When the Co(0001)–α-cristobalite-structured SiO₂(101) interface is calculated with r2SCAN+rVV10, the interfacial spacing d is 2.36 angstrom.
When orthorhombic HfSi(001) on top of trigonal CaCd₂As₂(0001) is calculated with r2SCAN+rVV10 with HSE06 band edges (remark: this method failed a lab check: a barrier's change between two metals on one substrate), the barrier height ΦBn is 0.47 eV and the barrier height ΦBp is 0.44 eV.